Simulation summary

PBE0-D4//rev-vdW-DF2 gives solid Sn(C7H5O2)2(Me)2 (C7H5O2 has SMILES O=c1cccccc1[O-]) (molecular solid crystallizing in P21/c, primitive cell containing 4 formula units) (remark: the same calculation in rev-vdW-DF2 missed its lab check on differences between like compounds) a static sublimation energy without vibrational contributions of 134.6 kJ/mol, a latent heat of sublimation at 298 K of 128.9 kJ/mol and a D4 dispersion contribution to the static sublimation energy of 134.4 kJ/mol.
rev-vdW-DF2 gives solid W(C9H14Si)2 (C9H14Si has SMILES C[Si](C)(C)c1ccccc1) (molecular crystal, P212121 symmetry, 4 formula units per primitive cell, putative structure isotypic with the Cr analogue) (remark: this method missed its lab check on differences between like compounds; this functional's sublimation energies depend on the pseudopotentials) a static sublimation energy without vibrational contributions of 128.4 kJ/mol, a subl. enthalpy (298 K, ΔE_static − 2RT approximation) of 123.5 kJ/mol, a cohesive energy of the crystal relative to unrelaxed molecules of 134.3 kJ/mol and a molecular relaxation energy (gas-phase minimum minus isolated molecule at its crystal geometry) of -5.9 kJ/mol.
rev-vdW-DF2 gives solid Gd(C13H23)3 (C13H23 has SMILES C=C(C=C([CH2-])C(C)(C)C)C(C)(C)C) (molecular crystal, space group P-1, 2 formula units per primitive cell, hypothetical packing copied from the Nd analogue) (remark: this method missed its lab check on differences between like compounds; this functional's sublimation energies depend on the pseudopotentials) a static sublimation energy without vibrational contributions of 174.3 kJ/mol, a subl. enthalpy (298 K, ΔE_static − 2RT approximation) of 169.4 kJ/mol, a cohesive energy of the crystal relative to unrelaxed molecules of 179.0 kJ/mol and a molecular relaxation energy (gas-phase minimum minus isolated molecule at its crystal geometry) of -4.6 kJ/mol.
r2SCAN-D4//rev-vdW-DF2 gives solid Al2Ni(acac)4(OiPr)4 (molecular crystal, space group Ccce, 2 formula units per primitive cell) (remark: the same calculation in rev-vdW-DF2 missed its lab check on differences between like compounds) a static sublimation energy without vibrational contributions of 164.7 kJ/mol, a latent heat of sublimation at 298 K of 162.4 kJ/mol and a D4 dispersion contribution to the static sublimation energy of 126.8 kJ/mol.